DFT results

Formula; Space group; Method; r2SCAN anisotropy ratio (max/min) of the lattice thermal conductivity κL at 300 K; r2SCAN phonon thermal conductivity κph in the direction of poorest heat conduction at 300 K [W m⁻¹ K⁻¹]; Average frequency-normalised phonon linewidth at 300 K (Boltzmann transport, r2SCAN) [%]; r2SCAN-BTE phonon thermal conductivity at 300 K, maximised over all directions [W m⁻¹ K⁻¹]; Thermal-conductivity-weighted median phonon mean free path at 300 K from r2SCAN BTE calculations [nm]; Average lattice thermal conductivity κL at 300 K without isotope scattering (Boltzmann transport equation, r2SCAN) [W m⁻¹ K⁻¹]
rutile F2Mg; P42/mnm, #136; r²SCAN; 1.6; 18.67; 1.2; 29.60; 15.7; 22.66